Calculated properties

crystal, symmetry, case, functional, result
Re3Fe3Ga2, "Pmmm, #47", -, r²SCAN, density of electronic states g(E) within roughly 0.2 eV on either side of the Fermi level 0.613 states/eV per atom; spin polarization near the Fermi level -4.13 %; largest on-site spin moment 2.789 μB
TiMo2S2Se4, "P3m1, #156", -, rMS-RPBEl, density of electronic states g(E) within roughly 0.2 eV on either side of the Fermi level 0.241 states/eV per atom
Ta3W3Ti2, Immm, at 4 GPa, r²SCAN, density of electronic states g(E) within roughly 0.2 eV on either side of the Fermi level 0.985 states/eV per atom
Lu2ZnNi2, Immm, "-4.5% uniaxial strain along [100], other dimensions held", GGA-PBEsol, density of electronic states g(E) within roughly 0.2 eV on either side of the Fermi level 0.662 states/eV per atom; elastic strain energy 20.39 meV/atom; σ_uniaxial (tensile > 0) -8.813 GPa
NbSi, Cmmm, -, r²SCAN, density of electronic states g(E) within roughly 0.2 eV on either side of the Fermi level 0.477 states/eV per atom; mean Fermi velocity ⟨v_F⟩ 7.914 10⁵ m/s
Sr2Pd4ZnGe3, "P-4m2, #115", -, OFR2, density of electronic states g(E) within roughly 0.2 eV on either side of the Fermi level 0.503 states/eV per atom
V6Zn2N, P4/mmm, on the lattice of Ni6Zn2N, rSCAN, density of electronic states g(E) within roughly 0.2 eV on either side of the Fermi level 0.704 states/eV per atom
SrSiS3, Pm-3m, -, TM, density of electronic states g(E) within roughly 0.2 eV on either side of the Fermi level 0.381 states/eV per atom
PdAg2Se, "Cmcm, #63", -, GGA-PBEsol, density of electronic states g(E) within roughly 0.2 eV on either side of the Fermi level 0.146 states/eV per atom
Co6PtNi, "C2/m, #12", uniaxial strain ε = +1.2% along [100], HSE, density of electronic states g(E) within roughly 0.2 eV on either side of the Fermi level 0.387 states/eV per atom; spin polarization near the Fermi level -47.98 %; largest on-site spin moment 2.081 μB
Sn2C3Si3, "Amm2, #38", -, GGA-PBEsol, density of electronic states g(E) within roughly 0.2 eV on either side of the Fermi level 0.324 states/eV per atom
GdRhGa, P-62m, on the lattice of LaRhGa, GGA-PBEsol, density of electronic states g(E) within roughly 0.2 eV on either side of the Fermi level 0.799 states/eV per atom; spin polarization near the Fermi level -2.13 %; largest on-site spin moment 6.817 μB